Calculations on In (Cmcm) with DFT-r2SCAN yield a lattice constant a of 3.582 Å, a unit cell dimension b of 5.570 Å, a unit cell dimension c of 5.329 Å, a D_calc of 7.173 g/cm3 and a mean distance to the closest neighbouring atom of 3.301 Å. In experiments on In (face-centred tetragonal, I4/mmm), the density is 7.29 g/cm³ (293 K, X-ray diffraction).
With optB86b-vdW, we obtain for CaZn2Si (R-3m, no. 166) an E_f of -0.17 eV per atom.
With DFT-HSE06, we obtain for Pd2PtCu (P4/mmm, no. 123) a Debye temperature Θ_D from the average sound velocity of 259.4 K.
Calculations on SiGe (P4322) (-1.2% uniaxial strain along [001]) with DFT-r2SCAN yield a strain energy E_s of 1.206 meV/atom and a uniaxial tensile stress (negative in compression) of -1.429 GPa.
With DFT-PBEsol, we obtain for ordered Sr0.5Ca0.5Sc2O4 (F-43m, no. 216) (+1.5% biaxial strain in the (110) plane) (remark: without LO-TO splitting) a highest Γ-point phonon frequency of 623 cm^-1.
Calculations on Y3CoZn2 (P4/mmm) with DFT-HSE06 (remark: without LO-TO splitting) yield a highest Γ-point phonon frequency of 170 cm^-1.
Calculations on InCdGaF6 (P312, no. 149) (+1.2% biaxial strain in the (0001) plane) with DFT-PBEsol yield a computed band gap of 2.42 eV.
Calculations on W2Ru2CN (Imm2, no. 44) with PET-OMAD-S (machine-learned potential) (remark: without LO-TO splitting) yield a highest Γ-point phonon frequency of 666 cm^-1.